Task: estimate the r²SCAN result for a-Al2O3 covered by crystalline Zr3ScC4, with 7 interfacial O atoms per nm² (remark: a learned potential made the glass; this method failed its lab check).
Answer: effective work function 4.484 eV

Q: What does r2SCAN+rVV10 with HSE06 band edges give for RuSi(100) deposited on MgO(100)?
A: The valence-band edge of the film above that of the substrate is 3.24 eV and the conduction-band edge of the film above that of the substrate is -2.75 eV.

Task: estimate the r2SCAN+rVV10 result for F-43m BN(110) on Fm-3m CoSi2(110) (remark: this method missed its lab check).
Answer: out-of-plane static dielectric constant of the film 7.13

Task: estimate the HSE06 with spin–orbit coupling result for ZnS0.5Te0.5/AlAs0.0625P0.75Sb0.1875 on Ge(110).
Answer: valence-band edge of the first layer above that of the second layer -0.169 eV, calculated band gap of the first layer 2.200 eV and calculated band gap of the second layer 1.597 eV

Task: estimate the r2SCAN+rVV10 with HSE06 band edges result for Sb2Se3(100) deposited on SiGe(110).
Answer: valence-band edge of the film above that of the substrate -0.90 eV and conduction-band edge of the film above that of the substrate -0.57 eV

Q: What does HSE06 with spin–orbit coupling give for a ZnxCd1−xTe (x = 0.9375)/HgxMg1−xSe (x = 0.3125) heterostructure on ZnTe(001)?
A: The conduction-band edge of the second layer above that of the first layer is -1.022 eV, the valence-band edge of the first layer above that of the second layer is 0.968 eV, the calculated band gap of the first layer is 1.915 eV and the calculated band gap of the second layer is 1.861 eV.

Task: estimate the r2SCAN+rVV10 result for the Hf3Si2(110)/ZnWO4(110) interface (remark: this method failed a lab check: work of separation).
Answer: work of separation 3.55 J m⁻²

Task: estimate the dielectric-dependent PBE0 result for amorphous Sc0.6Ta0.4O1.9 on 4H-SiC (remark: a learned potential made the glass).
Answer: calculated dielectric film band gap (E_g) 5.772 eV

Task: estimate the r²SCAN result for Si→Sb substitution at the IrSi(001)/Si(111) junction interface (sheet concentration of 0.65×10¹⁴ atoms/cm²) (remark: the contact is strongly strained; the reference site may not be converged; an idealized interface; this method failed its lab check).
Answer: segregation energy from bulk Si -0.74 eV and segregation energy E_seg from the IrSi interior -0.59 eV

Q: What does r²SCAN give for ScRh on SiGe(001)?
A: The interfacial energy is 0.47 J m⁻².

Q: What does r²SCAN give for the YAs/β-Ga2O3(-201) interface?
A: The interfacial energy is -0.59 J m⁻².

Task: estimate the r2SCAN+rVV10 with HSE06 band edges result for the Si2N2O(010)–Cu3Au(111) interface.
Answer: n-type Schottky barrier height 4.38 eV

Q: What does r²SCAN give for a-ZrO2 covered by Co3Hf (remark: a learned potential made the glass)?
A: The work function of the separated electrode is 3.924 eV and the unrelaxed W_sep is 3.070 J m⁻².

Task: estimate the r2SCAN+rVV10 with HSE06 band edges result for P63/mmc Ta2AlC(0001) on I4mm BaSrTi2O6(100) [perovskite (110)] (remark: this method failed a lab check: a barrier's change between two metals on one substrate).
Answer: n-type Schottky barrier height 0.08 eV and p-type Schottky barrier height 3.23 eV

Task: estimate the r2SCAN+rVV10 result for the TiSi-terminated Ti5Si3(10−11)–Pd(111) interface.
Answer: interfacial distance 0.88 Å

Task: estimate the r2SCAN+rVV10 with HSE06 band edges result for the 4H-structured SiC(11−20)–Ag(001) interface.
Answer: n-type Schottky barrier height 1.66 eV
Experiment gives Ag on SiC (6H) a Schottky barrier for electrons of 1.45 eV (n-type, cleaved in vacuum, C-V).